Simulation summary

At the detailed balance with unit sticking on RPBE//rev-vdW-DF2 level, MoOCl4 adsorbed on Mo/Si-terminated tetragonal MoSi2(110) (remark: the same calculation in rev-vdW-DF2 missed its lab check on binding energies) shows a log₁₀ of the desorption rate coefficient in s⁻¹ at 200 °C of -13.8, a log₁₀ of the desorption rate coefficient in s⁻¹ at 300 °C of -8.4 and a log₁₀ of the desorption rate coefficient in s⁻¹ at 400 °C of -4.5.